Compound & Symmetry & Case & Method & net spin magnetisation per cell [Bohr magnetons] & Largest local spin magnetic moment μ$_{spin}$ [Bohr magnetons] \\
\hline
indium gallium aluminum nitride InGa$_3$Al$_2$N$_6$ & P3m1 & neutral missing N atom (site 1 of 6), supercell size: 36 atoms & PBEsol & 0.991 & 0.151 \\